Calculated properties

Crystal & Case & Functional & Remark & Result \\
\hline
Zr_Sn-doped Zn2SnO4 (P4122) at 12.5% site fraction, 1.5×10²¹ Zr/cm³ & periodically doped with neutral impurities, r2SCAN cell parameters from before doping, excluding SOC & HSE06 on r2SCAN geometries & not checked against measurements & number of free carriers per dopant in the host's bands 0.00; calculated band gap of the undoped host 3.226 eV; calculated gap between the doped cell's filled and empty bands (at the sampled k-points) 3.371 eV \\
amorphous form of Ga2O3 & Ga atom (bonded to 5 O; 2.67 Å from the defect) at interstitial H (charge -1; as a hydroxyl; nearest metals Ga at 2.4 Å, Ga at 2.6 Å, Ga at 2.6 Å, Ga at 2.7 Å and Ga at 2.8 Å) & r²SCAN & not checked against measurements; a learned potential made the glass; metals trap two of the electrons; includes a lasting rearrangement of the glass; without the cell's charged background, about 0.2 eV higher per unit of positive charge; with the core hole its sign may differ & initial-state Ga 1s binding-energy shift (relative to its element's mean in the defect-free film) 0.01 eV; initial-state Ga 1s binding-energy shift (relative to the same atom without the defect) 0.14 eV \\